Computed values

HSE06 gives a boron-on-silicon substitution paired with a vanadium-on-silicon substitution in 4H-SiC (4H polytype, charge -1, spin 1/2, on the hexagonal site of Si and the quasi-cubic site of Si, about C1 symmetry, nucleus: Si with 4 C at 1.87 to 1.90 Å, 3.2 Å from the atom with the most spin) (remark: the isotropic part lacks core polarization) a weakest principal silicon-29 hyperfine coupling of -24.0 MHz, a ²⁹Si principal hyperfine coupling constant (intermediate in magnitude) of -24.2 MHz and a largest-magnitude principal value of the ²⁹Si hyperfine tensor of -29.4 MHz.